compound, symmetry, system, theory, formation energy E_f of the defect with charge 0 for a Fermi level at the top of the valence band [eV], formation energy E_f of the defect with charge -1 for a Fermi level at the top of the valence band [eV]
AlZnSbTe, R3m, "N incorporated on the Te sublattice, in the growth that favours it most", r2SCAN+rVV10 with HSE06 band edges, 3.83, 3.88